Q: What does r2SCAN give for Ce3Ga5O12 (Ia-3d, no. 230) (remark: the magnetic order is undecided)?
A: The net magnetic moment is 0.15 μB/atom.

Q: What does r2SCAN+rVV10 give for AlAs7In6 (R3, no. 146)?
A: The formation energy is -0.39 eV/atom.

Task: estimate the the study of doping limits (r2SCAN, against HSE06's band edges) result for In4Al2O9 (Cmcm).
Answer: n-type doping limit below the conduction-band bottom -1.14 eV

Task: estimate the r2SCAN result for a Ge8Ni8Y3(103) slab (P4/mmm, no. 123) (no spin).
Answer: surface energy 1.28 J/m2

Q: What does r2SCAN give for a BaCuLiSiTe4(001) slab (I-4, no. 82)?
A: The surface energy is 0.31 J/m2.

Task: estimate the r2SCAN+rVV10 result for In2SbTe (P4/mmm, no. 123).
Answer: surface energy of the lowest termination of the easiest face 0.39 J/m² and work function of the lowest termination of the easiest face 4.48 eV

Q: What does r2SCAN give for HfNbO6Y (P2/c, no. 13)?
A: The calculated band gap is 4.06 eV.

Task: estimate the r2SCAN result for Sm4Re3Al5 (C2) (no spin) (remark: 4f levels left out).
Answer: calculated band gap 0.00 eV